First-principles data

[HSE06] (11-20) MgPbS2 surface in R-3m, thickness t = 7.8 Å: ionization energy = 5.65 eV
[r2SCAN] (100) ordered InP0.2As0.4Sb0.4 surface in Imm2, thickness t = 8.8 Å: electron affinity = 3.85 eV
[SCAN+rVV10] Nb6Si3S3Te2Se in P31m (remark: doubtful: it includes the strain energy of another functional's geometry): energy of mixing from Nb2SiSTe and Nb2SiSSe in the P3m1 structure = 1.199 meV/atom
[r2SCAN] PtAu2Zn in P4/mmm, neutral V_Zn, 32-atom simulation cell, with respect to the elemental phases: defect formation energy = 1.37 eV
[r2SCAN+D3(BJ)] Zr2TaS6 in C2/m, sheet, 1 layer: mean distance to the nearest neighbour = 2.505 Å, height between the outermost atoms = 2.993 Å, lattice constant a = 3.558 Å, lattice constant b = 18.57 Å
[SCAN+rVV10] (11-20) Pd2CuIn surface in P3m1, thickness t = 8.7 Å (remark: doubtful: it includes the strain energy of another functional's geometry): surface energy = 0.74 J/m2
[TM] Y2NiAl4Si2 in I4/mmm, neutral Ni-on-Si antisite, 36-atom cell: density of states within about 0.4 eV of the Fermi level = 0.359 states/eV per atom
[HISS] (010) InGa3N3As surface in Cm, thickness t = 7.0 Å: computed band gap = 1.97 eV
[r2SCAN] LaBiAl2O6 in Imm2, Si_Bi, substitution level 1/4: substitution energy = -0.23 eV
[r2SCAN] potassium hexafluoroplatinate(V), (11-20) surface slab, thickness ≈ 7 Å, N substituted for the outermost F: density of states within about 0.2 eV of the Fermi level = 0.413 states/eV per atom
[r2SCAN+SOC] NbW4 in C2/m: volume = 16.2 Å³/atom
[HSE06] CsYHgSe3 in Cmcm: computed band gap = 2.37 eV; vs observed: optical gap = 2.54 eV (orthorhombic, single crystal, (001) face)
[r2SCAN+SOC] indium monotelluride in Fm-3m, Al_In, substitution level 1/16 (remark: doubtful: it includes the strain energy of another functional's geometry): substitution energy = 0.38 eV
[WC] (101) Sr4CaZn surface in P4/mmm, thickness t = 11.5 Å (remark: doubtful: it includes the strain energy of another functional's geometry): surface energy = 0.58 J/m2
[PBEsol] Ti3AlN2 in P63/mmc, Mo substituting for Ti (6-fold site), 1 in 24: substitution energy = 2.94 eV
[HSEsol] ordered Ga1.5Al1.5N2As in P3m1, neutral V_As (next to 3 Al and 1 Ga), 36-site supercell: density of states within about 0.4 eV of the Fermi level = 0.088 states/eV per atom